Calculated properties

Task: estimate the r²SCAN+U result for SrBiMn2O6 (space group I4mm).
Answer: magnitude of e²qQ/h at the Bi site 285 MHz, maximum bismuth nuclear quadrupole resonance (NQR) frequency 47.5 MHz, principal EFG component Vzz at the Mn site 0.74 ×10²¹ V/m², EFG asymmetry (Mn) 0.56, magnitude of e²qQ/h at the Mn site 5.93 MHz and maximum manganese nuclear quadrupole resonance (NQR) frequency 1.69 MHz

Q: What does r²SCAN + spin-orbit coupling give for BiCrO3 (space group C2/c)?
A: The MAE density is 0.36 MJ/m³ and the magnetic anisotropy energy (MAE) is 0.13 meV per magnetic atom.

Task: estimate the DFT (r2SCAN) result for Ba5Ga2Al3Pb (space group P-6m2).
Answer: average QTAIM charge of Ba 1.08 e, average QTAIM charge of Ga -1.52 e, average QTAIM charge of Al -0.09 e and average QTAIM charge of Pb -2.08 e

Task: estimate the r²SCAN+rVV10 result for CaLa2P2 (space group P4/mbm).
Answer: average volume of calcium atoms by Bader partitioning 15.7 Å^3, average volume of lanthanum atoms by Bader partitioning 24.3 Å^3 and average volume of phosphorus atoms by Bader partitioning 30.3 Å^3

Q: What does DFT (r2SCAN) give for Sc2Pd3Al9 (space group C2/c)?
A: The average QTAIM charge of Sc is 1.39 e, the average QTAIM charge of Pd is -3.80 e and the average QTAIM charge of Al is 0.96 e.

Q: What does DFT (r2SCAN) give for Sc6GaTe2 (space group P-62m)?
A: The nearest-neighbour Sc–Ga distance is 2.72 Å and the nearest-neighbour Sc–Te distance is 2.97 Å.

Q: What does r²SCAN+U+rVV10 give for K3Ti2Br9 (space group P21)?
A: The largest on-site spin moment (sphere-integrated) is 0.85 μ_B, the mean spin-splitting energy over the uppermost 1 eV of the occupied bands is 0.001 eV, the average spin splitting in the lowest 1 eV of unoccupied states is 0.00 eV and the energy of the lowest competing magnetic order relative to the lowest altermagnetic order is -0.1 meV per magnetic atom.

Q: What does r²SCAN+rVV10 give for ordered W0.25Mo0.75Te1.5Se0.5 (space group P3m1)?
A: The principal EFG component Vzz at the W site is -17.4 ×10²¹ V/m² and the EFG asymmetry (W) is 0.00.

Q: What does DFT (r2SCAN) give for FeRhAu2 (space group P4mm)?
A: The R(450 nm) is 62 %, the R(550 nm) is 63 %, the R(633 nm) is 63 % and the R(650 nm) is 63 %.

Q: What does r²SCAN+rVV10 give for Rb2LiTiSb2 (space group Ibam)?
A: The magnitude of e²qQ/h at the Li site is 0.084 MHz, the maximum lithium nuclear quadrupole resonance (NQR) frequency is 0.048 MHz, the principal EFG component Vzz at the Ti site is -2.64 ×10²¹ V/m², the EFG asymmetry (Ti) is 0.81, the magnitude of e²qQ/h at the Ti site is 15.8 MHz and the maximum titanium nuclear quadrupole resonance (NQR) frequency is 3.14 MHz.

Task: estimate the r²SCAN+rVV10 result for Ba2ScGeS5 (space group Cmc21).
Answer: nearest-neighbour Ge–S distance 2.25 Å, nearest-neighbour Sc–S distance 2.44 Å and nearest-neighbour Ba–S distance 3.13 Å

Q: What does DFT (r2SCAN) give for KRhUS3 (space group Cmcm)?
A: The mean atomic volume is 22.9 A^3/atom.

Q: What does r²SCAN+rVV10 give for CsRb2HTe (space group P4/mmm)?
A: The principal EFG component Vzz at the Cs site is -4.16 ×10²¹ V/m², the EFG asymmetry (Cs) is 0.00, the magnitude of e²qQ/h at the Cs site is 0.345 MHz, the maximum cesium nuclear quadrupole resonance (NQR) frequency is 0.074 MHz, the principal EFG component Vzz at the Rb site is -3.47 ×10²¹ V/m² and the EFG asymmetry (Rb) is 0.07.

Task: estimate the hybrid DFT (HSE06) result for CaYbPBr (space group R3m).
Answer: calculated energy band gap 1.29 eV

Task: estimate the DFT (r2SCAN) result for ZrTi2In5 (space group I4/mmm).
Answer: bulk modulus B0 92 GPa

Task: estimate the DFT (r2SCAN) result for Ba3Mg4Ga4 (space group Immm).
Answer: average imaginary part of the interband relative permittivity (800–2500 nm) 26

Task: estimate the DFT (r2SCAN) result for Ag2AlAsS4 (space group P1).
Answer: average QTAIM charge of Ag 0.44 e, average QTAIM charge of Al 2.32 e, average QTAIM charge of As 0.90 e and average QTAIM charge of S -1.02 e

Task: estimate the hybrid DFT (HSE06) result for Ba2V(BO3)2 (space group C2/m).
Answer: calculated energy band gap 3.72 eV

Q: What does DFT (r2SCAN) give for Pt3Cu2 (space group P-3m1)?
A: The (ρλ)_max (worst transport axis) is 10.0 ×10⁻¹⁶ Ω m².

Q: What does hybrid DFT (HSE06) give for Tl3BiPu2Se6 (space group C2/m)?
A: The calculated energy band gap is 1.45 eV.

Task: estimate the hybrid DFT (HSE06) result for ZnNi2IrO6 (space group R3).
Answer: calculated min. direct gap 1.08 eV

Task: estimate the r²SCAN+rVV10 result for C10H22Cl4N2Pt (space group P21/c).
Answer: average volume of nitrogen atoms by Bader partitioning 10.4 Å^3, average volume of hydrogen atoms by Bader partitioning 5.5 Å^3, average volume of platinum atoms by Bader partitioning 21.2 Å^3, average volume of carbon atoms by Bader partitioning 7.7 Å^3 and average volume of chlorine atoms by Bader partitioning 30.1 Å^3

Q: What does r²SCAN+rVV10 give for La2YScTe4 (space group P2/m)?
A: The absorption cross section per unit volume of a small sphere in water from 400 to 700 nm is 20 μm²/μm³ and the absorption cross section per unit volume of a small sphere in water from 700 to 1350 nm is 22 μm²/μm³.

Task: estimate the DFT (r2SCAN) result for Ca2Pd2Pt2As3 (space group I-4m2).
Answer: unscreened Drude plasma frequency ħω_p 3.38 eV, smallest principal Drude plasma energy ħω_p 2.12 eV, lowest plasmon frequency 14.14 eV, quasi-static Q_LSPR (−ε1/ε2) at 633 nm 0.02, total solar absorptance of an opaque surface 48 % and daylight transmittance of a 10 nm film 32 %

Q: What does DFT (r2SCAN) give for Ta4SiC2P (space group P-6m2)?
A: The tantalum 5d density of states at the Fermi energy per eV per tantalum atom is 0.40, the silicon 3p density of states at the Fermi energy per eV per silicon atom is 0.11, the carbon 2p density of states at the Fermi energy per eV per carbon atom is 0.063 and the phosphorus 3p density of states at the Fermi energy per eV per phosphorus atom is 0.074.

Q: What does r²SCAN+rVV10 give for Li3Pb2Cl7 (space group Cmc21)?
A: The formation energy is -1.73 eV per atom.

Task: estimate the DFT (r2SCAN) result for Ta2Nb (space group I4/mmm).
Answer: Ta 5d electron count per atom (filled states) 4.0, barycentre of the filled part of the Ta 5d band referenced to the Fermi energy -1.68 eV, Nb 4d electron count per atom (filled states) 4.3 and barycentre of the filled part of the Nb 4d band referenced to the Fermi energy -1.68 eV

Q: What does r²SCAN+rVV10 give for CsLaGeI6 (space group P312)?
A: The formation energy is -1.23 eV per atom.

Q: What does r²SCAN+U give for Cu5FeO8 (space group F-43m)?
A: The nearest-neighbour Fe–O distance is 1.89 Å and the nearest-neighbour Cu–O distance is 1.93 Å.

Q: What does DFT (r2SCAN) give for Ta2Nb3B6 (space group Cmmm)?
A: The Im ε_inter at ħω = 0.5 eV is 78, the Im ε_inter at ħω = 0.75 eV is 47, the Im ε_inter at ħω = 1 eV is 33, the Im ε_inter at ħω = 1.25 eV is 28, the Im ε_inter at ħω = 1.5 eV is 24 and the Im ε_inter at ħω = 2 eV is 19.

Task: estimate the DFT (r2SCAN) result for Au5In4Ge (space group P1).
Answer: average volume of gold atoms by Bader partitioning 23.8 Å^3, average volume of indium atoms by Bader partitioning 19.3 Å^3 and average volume of germanium atoms by Bader partitioning 17.0 Å^3

Task: estimate the r²SCAN+rVV10 result for C11H16O3 (space group C2221).
Answer: single-crystal elastic constant C44 8.1 GPa, single-crystal elastic constant C55 6.6 GPa and single-crystal elastic constant C66 10.1 GPa